DFT results

Sc4SbTe3 (space group C2/m, No. 12); HSE06; DOS near E_F (about ±0.4 eV): 0.525 states/eV per atom
TaNbAs2 (space group Pc); HISS; computed energy gap: 0.00 eV
Pd2Ge (space group I4/mmm), (101) surface, 13.3 Å film; sX-LDA (remark: doubtful: it includes the strain energy of another functional's geometry); surface energy γ: 0.85 J/m^2
HfS2 (space group R-3m), sheet, 2 layers; LDA; electron affinity: 5.55 eV
CaMg2PBi (space group P3m1), neutral Bi vacancy, 45-atom cell, from the pure elements; r2SCAN+SOC (remark: doubtful: it includes the strain energy of another functional's geometry); formation energy: 2.64 eV
La4Y2PSb5 (space group P-1, No. 2); TM (remark: doubtful: it includes the strain energy of another functional's geometry); excess enthalpy over a mechanical mixture of C2/m La6PSb5 and C2/m Y6PSb5: 12.91 meV/atom
zirconium aluminum arsenide (Zr6AlAs2) (space group P-62m, No. 189), (10-10) surface plane, film 6.3 angstroms in thickness; r2SCAN; DOS near E_F (about ±0.2 eV): 1.279 states/eV per atom
Ta-Cr compound Ta8Cr (space group I4/mmm, No. 139); HISS; DOS near E_F (about ±0.4 eV): 0.968 states/eV per atom